[r2SCAN] LiSrAgGeS4 [I-4]: occupied S 3p band center relative to the valence band maximum = -3.02 eV
[r2SCAN] Ce3Pb2Sn5 [Cmmm]: unsigned on-site spin magnetic moment (Ce, w/ SOC) = 0.94 μB, total spin magnetic moment with spin-orbit coupling = 2.91 μB per formula unit
[r2SCAN] YRhGe [Pnma]: bare plasma frequency ωpl = 3.04 eV, square root of the mean-square Fermi velocity = 4.14 ×10⁵ m/s, product of resistivity and mean free path = 22.9 ×10⁻¹⁶ Ω m², smallest principal plasma frequency = 2.58 eV, maximum plasma energy ħω_p = 3.50 eV, ρλ product along the best axis = 16.8 ×10⁻¹⁶ Ω m²
[r²SCAN+rVV10] C9H7I2Mo [P-1]: me* (12° from [100]) = 2.0 m₀, electron mass 17° off the ab-plane normal = 2.9 m₀, electron effective mass me* (13° off the b-axis) = 6.0 m₀
[r2SCAN] Cs5UO6 [C2/m]: volume = 24 A^3/atom
[r²SCAN+U] NaMn(CO3)2 [P-1]: hole mass mh at 2° off the b-axis = 16 m₀, effective mass of holes at 26° to the a-axis = 21 m₀
[r²SCAN+rVV10] KGdSiTe4 [P21]: calculated direct gap Eg^dir = 1.45 eV, calculated Eg^SOC = 1.19 eV
[r²SCAN + spin-orbit coupling] Zn(IO3)2·2H2O [P-1]: spin-orbit-induced spin splitting in the valence band = 0.00 meV, valence-band spin-splitting strength αv = 0.00 eV Å, conduction-band spin splitting Δc = 0.00 meV, conduction-band spin-splitting coefficient α = 0.00 eV Å
[r2SCAN] MnCu4Zn3 [R-3m]: average Bader volume of Mn = 11.6 Å³, average Bader volume of Cu = 13.1 Å³, average Bader volume of Zn = 12.4 Å³
[r2SCAN] MgPtIn4 [Cmcm]: absorption cross section per particle volume (C_abs/V) for a small sphere immersed in water, 400 to 700 nm = 10 μm²/μm³, absorption cross section per particle volume (C_abs/V) for a small sphere immersed in water, 700 to 1350 nm = 3.0 μm²/μm³
[r²SCAN+rVV10] C3H13CaO11P [P21]: calculated slope of the minimum direct gap vs. ln(V/V0) = 1.01 eV, bulk modulus = 32.6 GPa
[r2SCAN] CsRbPdF4 [Pmmm]: electric field gradient (EFG) Vzz at cesium nuclei = 5.21 ×10²¹ V/m², asymmetry parameter of the electric field gradient at Cs = 0.68, Cs NQCC (absolute value) = 0.432 MHz, highest NQR transition frequency for Cs = 0.088 MHz, electric field gradient (EFG) Vzz at rubidium nuclei = 2.62 ×10²¹ V/m², asymmetry parameter of the electric field gradient at Rb = 0.89
[r2SCAN] Sc3Ni11Ge4 [P63/mmc] (remark: metallic, and in good metals electrons carry most of the heat): B/G = 2.48, longitudinal wave velocity = 5.74 km s⁻¹, S-wave velocity VS = 2.94 km s⁻¹, mean acoustic wave velocity = 3.29 km s⁻¹, θ_Debye = 417 K, theoretical minimum κL = 1.2 W m⁻¹ K⁻¹
[r²SCAN+U] Fe10OF19 [Amm2]: electric field gradient (EFG) Vzz at oxygen nuclei = -4.78 ×10²¹ V/m², asymmetry parameter of the electric field gradient at O = 0.39, O NQCC (absolute value) = 2.96 MHz, highest NQR transition frequency for O = 0.863 MHz
[r2SCAN] Rh4Zn3Sn [R-3m]: electric field gradient (EFG) Vzz at tin nuclei = 0.10 ×10²¹ V/m², asymmetry parameter of the electric field gradient at Sn = 0.00
[r²SCAN+rVV10] Tl2SnTeS5 [Cmc21]: electron occupation of the 6s subshell per thallium atom = 1.9, occupied Tl 6s band center relative to the valence band maximum = -4.35 eV, electron occupation of the 6p subshell per thallium atom = 1.0, electron occupation of the 5s subshell per tin atom = 1.2, occupied Sn 5s band center relative to the valence band maximum = -9.06 eV, electron occupation of the 5p subshell per tin atom = 2.0